| crystal | symmetry | system | theory | remark | result |
|---|---|---|---|---|---|
| near-interface V_N, Si3N4 on the polar faces of GaN | - | 6.0 Å into the GaN from interface 2, the N face, (000-1), of GaN against Si3N4, total charge +2, reaction: H in the N vacancy → the vacancy + H on a nearby anion | hybrid DFT (HSE06) | one path at one site in one model; not checked against measurements | forward activation energy 2.37 eV |
| the reaction Ir(cyclo[CH2CHCHCHCHCH])(MeCp)* → Ir(MeCp)* + cyclo[CH2CHCHCHCHCH]* on Ir(211) | - | - | RPBE//rev-vdW-DF2 | this method puts whole depositions too far uphill; a pose with a barely broken bond is lower | reaction energy with each species adsorbed separately -0.98 eV |
| gaseous BCl2(acac) | - | name: (acetylacetonato)dichloroborane | ωB97X-D3(BJ) | - | zero-point vibrational energy 3.320 eV |
| gas-phase dissociative ionization e⁻ + MoO2(NEtMe) → MoO2 + NEtMe⁺ (rearranged) + 2 e⁻ | - | - | ωB97M-V//ωB97X-D3(BJ) | not checked against measurements | E_th (thermochemical, 0 K) 9.02 eV |
| adsorbed CH3NCH2CH on Ni/Si-terminated NiSi(111) | - | - | RPBE//rev-vdW-DF2 | the same calculation in rev-vdW-DF2 missed its lab check | ΔE_f (vs. CH4(g), NH3(g), H2(g)) 2.93 eV |
| MeSH adsorbed on amorphous SiO2 with 4.1 F per nm² | - | 0.69 intact molecules per nm² | r2SCAN+rVV10 | one small patch, and a learned potential made the glass; the surface is metastable, as it has a lower form | d_min(S_ads···F_surf), nonbonded 3.05 Å; largest S-C bond length change upon adsorption 0.001 Å; largest C-H bond length change upon adsorption 0.001 Å; largest S-H bond length change upon adsorption 0.000 Å |
| diamond cubic elemental silicon | Fd-3m | substitutional Al impurity, defects of charge -1 at 1×10²⁰ cm⁻³, 300 K, single-mode relaxation time approximation, no scattering by free electrons or holes | HSE06 (partly with r2SCAN force constants) + T-matrix and Boltzmann transport | the same calculation in r2SCAN missed its lab check on dopants that give free carriers | frequency up to which the spectral thermal conductivity integrates to 50% of κ_lat 2.3 THz; mean free path below which phonons carry 50% of the heat 820 nm |
| indium gallium oxide (amorphous, 3 In per 1 Ga) | - | O atom (bonded to 3 In and 1 Ga at 1.85 to 2.34 Å), quenched, defect-free, sample ID 3 | LAK on r2SCAN geometries | such values missed their lab check; a learned potential made the glass | electric quadrupole coupling constant C_Q of the O-17 nucleus 2.49 MHz |
| surface reaction SiClCH3(ad) → CH3(ad) + SiCl(ad) on Si-terminated MoSi2(10-11) (hexagonal phase) | - | - | optB88-vdW//rev-vdW-DF2 | the same calculation in rev-vdW-DF2 missed its lab check | forward activation barrier from the adsorbed reactant 1.23 eV |
| InGaZnO4 with an amorphous structure | - | O atom (neighbours Zn at 1.89 Å (which has 5 O), Zn at 1.95 Å (3 O), In at 2.05 Å (6 O); 2.84 Å from the defect) at an O vacancy holding two H (charge 0; as two H on metals; the missing O was bonded to 3 In and 1 Zn; nearest metals In at 2.1 Å, In at 2.3 Å, Zn at 2.3 Å, In at 2.4 Å and Zn at 2.9 Å) | DFT (r2SCAN) | not checked against measurements; a learned potential made the glass; includes a lasting rearrangement of the glass; with the core hole its sign may differ | O 1s BE shift (initial state only) vs. mean O BE of the defect-free film -0.39 eV; initial-state ΔBE(O 1s) vs. the same atom without the defect -0.50 eV |
| gaseous AlHCl2 | - | - | PBE0-D3(BJ) | - | total dipole moment 1.05 D; energy of the highest occupied molecular orbital -9.34 eV; calculated ε_LUMO − ε_HOMO 7.85 eV; zero-point vibrational energy 25.9 kJ mol⁻¹; standard molar entropy at 298 K 289 J/(mol K); harmonic wavenumber of the most intense infrared absorption 655 cm-1 |
| one O atom on free-standing monovacancy (V_C) graphene | - | - | HSE06-D3(BJ) on r2SCAN+rVV10 geometries | barely checked against measurements | atomic binding energy at the strongest binding site (free-atom reference, exothermic positive) 7.73 eV; energy relative to ½ O2 (at its deepest site) -5.05 eV; energy relative to an adatom on the pristine sheet (at its deepest site) -6.13 eV |
| gaseous Ru(CO)2(PF3) | - | name: dicarbonyl(trifluorophosphine)ruthenium | ωB97M-V without VV10//ωB97X-D3(BJ) | not checked against measurements | electronic contribution to the mean static polarizability 14.0 Å^3 |
| dipolar dissociation (DD) of an isolated V(SiH3)3 molecule by electron impact to give SiH3⁻ and isomerized V(SiH3)2⁺ | - | - | ωB97M-V//ωB97X-D3(BJ) | not checked against measurements | E_th (thermochemical, 0 K) 5.98 eV |
| amorphous oxide with a metal composition of In:Ga:Zn = 4:2:3 | - | O atom (of a hydroxyl; neighbours Ga at 1.87 Å (which has 4 O), Zn at 1.96 Å (4 O); H at 0.999 Å; 1.0 Å from the defect) at interstitial H (charge -1; as a hydroxyl; nearest metals Ga at 2.4 Å, Zn at 2.6 Å, Zn at 2.8 Å, In at 2.9 Å and Ga at 3.0 Å) | r2SCAN ΔSCF | a learned potential made the glass; metals trap two of the electrons, and in HSE06 such forms are almost never as stable as charge +1; without the cell's charged background, about 0.2 eV higher per unit of positive charge | O 1s core-level shift (CLS) from the mean O binding energy in the pristine film 1.86 eV |
| amorphous oxide with a metal composition of In:Ga:Zn = 3:1:2 | - | O atom (bonded to 2 In and 1 Zn; to 3 In and 1 Zn without the defect; 2.73 Å from the defect) at an O vacancy holding one H (charge -1; as H on metal; the missing O was bonded to 3 In; nearest metals In at 1.5 Å, In at 2.2 Å, Ga at 2.5 Å, In at 2.7 Å and In at 3.5 Å) | DFT (r2SCAN) | such values missed their lab check; a learned potential made the glass; it may ionize in a larger cell; metals trap two of the electrons, and in HSE06 such forms are almost never as stable as charge +1; includes a lasting rearrangement of the glass | electric quadrupole coupling constant C_Q of the O-17 nucleus 1.49 MHz; electric field gradient asymmetry parameter 0.47 |